{"compound": "InSe", "space_group": "C2/m", "method": "r2SCAN+rVV10", "ΔH_f [eV/atom]": -0.6, "experiment": "InSe (rhombohedral, R3m): formation enthalpy = -0.6115 eV/atom (298 K)"}
{"compound": "Fe2Pd5Pt2", "space_group": "C2/m", "method": "DFT (r2SCAN)", "ΔH_f [eV/atom]": -0.2}
{"compound": "Mg2PdPt9", "space_group": "P4/mmm", "method": "DFT (r2SCAN)", "ΔH_f [eV/atom]": -0.4}
{"compound": "SrCo2Fe(PO4)3", "space_group": "Imma", "method": "r2SCAN+U", "ΔH_f [eV/atom]": -2.4}
{"compound": "AgMnO2", "space_group": "C2/m", "method": "r2SCAN+U", "ΔH_f [eV/atom]": -1.4}
{"compound": "Tl2CdNpCl8", "space_group": "P2/m", "method": "r2SCAN+rVV10", "ΔH_f [eV/atom]": -1.6}
{"compound": "HfNiGa2", "space_group": "Cmcm", "method": "DFT (r2SCAN)", "ΔH_f [eV/atom]": -0.6}
{"compound": "Au3Sn2Te2", "space_group": "C2/m", "method": "r2SCAN+rVV10", "ΔH_f [eV/atom]": 0.0}
{"compound": "Ca3Co4Ga4", "space_group": "I-43m", "method": "DFT (r2SCAN)", "ΔH_f [eV/atom]": -0.3}
{"compound": "SrB6", "space_group": "Pm-3m", "method": "DFT (r2SCAN)", "ΔH_f [eV/atom]": -0.5, "experiment": "formation enthalpy = -0.312 eV/atom (298 K)"}
{"compound": "La3Ni2Rh2Si4", "space_group": "Immm", "method": "DFT (r2SCAN)", "ΔH_f [eV/atom]": -0.9}
{"compound": "ordered Hf0.5Ti0.5NiCuGa", "space_group": "P-4m2", "method": "DFT (r2SCAN)", "ΔH_f [eV/atom]": -0.4}